Calculated properties

Formula  System  Functional  Remark  Average length of the stretching bonds [Å]  Interatomic force constant along the bond axis, from the Cartesian Hessian [eV/Å²]
α-cristobalite SiO2(101) with 4.9 single silanols per nm²  band of the antisymmetric C-H stretch of CH3 bonded to N (the lower in wavenumber of 2 such; 5 modes per cell) at the reacting site after the step Zr-O-H* + Hf(NMe2)4 → Zr-O-Hf(NMe2)3* + HNMe2 (earlier: ZrCl4 binds at O-H and loses Cl as HCl, then H2O replaces the grafted group's Cl with OH, releasing HCl (three times)), 1.6 nm² cell  r2SCAN+rVV10  the product may have lower forms  1.101  27.4